Simulation summary

Formula & Space group & Case & Theory & Calculated bandgap energy [eV] \\
\hline
MgLa$_{3}$Al$_{2}$ & P4/mmm, #123 & - & mBEEF & 0.00 \\
TiAuZnAl & P2/m, #10 & - & DFT (PBEsol) & 0.00 \\
Ti5Re2Mo & Pmm2 & - & DFT (PBEsol) & 0.00 \\
Pt$_{3}$Ga(101) surface & I4/mcm, #140 & 11.2 Å film & DFT-LDA & 0.00 \\
In2TeS4 & I4/m & (100) surface, 10.9 Å film & DFT (PBEsol) & 1.36 \\
Ag$_{4}$Al(101) surface & I4/m, #87 & 10.2 Å film & HSE06 hybrid DFT & 0.00 \\
BaCu2O2 & I41/amd & - & RS-DDH & 2.80 \\
Mg$_{2}$La$_{3}$In(110) surface & P4/mmm, #123 & 13.8 Å film & DFT (PBEsol) & 0.00 \\